First-principles data

monolayer SiGeSeTe adopting the SnS structure, with Si and Te located above Ge and Se, relaxed from a polar start by r2SCAN (remark: not checked against measurements; another form is lower than the polar one) -> lattice constant along the armchair axis 4.499 Å, lattice constant along the zigzag axis 3.949 Å, thickness between its outer atomic planes 2.67 Å, polar displacement of the metals along the armchair axis 0.484 Å, electrostatic potential step (vacuum above minus below) -0.210 V